DFT results

Calculations on V6CuTeSe in P-6, #174 with PBEsol yield a formation energy of -0.04 eV atom⁻¹.

Calculations on Hg2Be3Se3Te2 in Cm, #8 ([010] axis strained uniaxially by -1%) with PBEsol yield a calculated VBM–CBM gap of 0.39 eV.

Calculations on Rb2MnBr4 in Fmmm, #69 ([001] axis strained uniaxially by +2%) with PBEsol yield a V/N of 33.4 Å³/atom.

With r2SCAN, we obtain for Nb6C5P in P-31m a formation energy of -0.52 eV atom⁻¹.

Calculations on Zr3IrCoNiAl3 in P-62m, #189 with r²SCAN+rVV10 yield a calculated VBM–CBM gap of 0.00 eV.

With r2SCAN, we obtain for HfCuF6 in P-3, #147 (remark: doubtful: it includes the strain energy of another functional's geometry) a formation energy of -3.08 eV atom⁻¹.

With SCAN, we obtain for K2Li2HfSe4 in C2/m, #12 a formation energy of -1.49 eV atom⁻¹.

Calculations on Co3Ni in P-6m2, #187 (under 4 GPa) with WC yield a magnetic moment of 1.35 μB/atom.

Calculations on Mg6S5Te in C2 with PET-OMat-S+D3(BJ) (machine-learned potential) (remark: without LO-TO splitting) yield a top zone-centre optical mode of 355 1/cm.

With sX-LDA, we obtain for Zn4Cd6SeSTe8 in P1 (-0.5% biaxial strain in the (001) plane) a calculated VBM–CBM gap of 1.32 eV.

Calculations on MgCo2BiO6 in R3, #146 (under 4 GPa) with PBEsol+DMFT yield a largest paramagnetic-state d-shell local moment at long times of 0.285 μB, a maximum short-time (τ = 0) d-shell moment of 1.304 μB and a quasiparticle mass enhancement of 1.324.

Calculations on BiInO3 in Pnma with PBEsol yield a calculated VBM–CBM gap of 2.44 eV.